CdZnS₂ (space group #156) by PBEsol => a-axis lattice constant 3.938 Å, lattice parameter c 6.531 Å
SnPbTe2 (space group R-3m), Se substituting for Te, 1 in 14 by PET-OMat-S (machine-learned potential) => substitution energy -0.25 eV
Ga₄SeS₃ (space group #8), sheet, 1L by rev-vdW-DF2 (remark: doubtful: it includes the strain energy of another functional's geometry) => enthalpy of formation -0.64 eV/atom
Al₂Ga₂Sb₃Bi (space group #25) by PBE+D3(BJ) (remark: doubtful: it includes the strain energy of another functional's geometry) => enthalpy of formation -0.05 eV/atom
Al₂PAs (space group #160), sulfur dopant on an arsenic site, biaxial ε_∥ = +1.5% in (0001) ({111} in cubic indices), 1/7 substitution by r²SCAN+D3(BJ) => theoretical largest spacing between adjacent energy levels near the Fermi level 1.746 eV, theoretical E_gap (HOMO-LUMO) 0.000 eV
HfZrN₂ (space group #12) by PBE => a-axis lattice constant 10.70 Å, b-axis lattice constant 3.226 Å, lattice parameter c 5.605 Å, D_calc 10.39 g/cc, mean nearest-neighbour (NN) spacing 2.265 Å, conventional-cell β 100.1 °
HfGeSn₄N₈ (space group #6) by PBEsol (remark: doubtful) => directionally averaged hole effective mass (harmonic mean) 1.477 m₀
Sc2Pb (space group P63/mmc), (10-10) surface, 8.9 Å film by LDA => vacuum work function 3.84 eV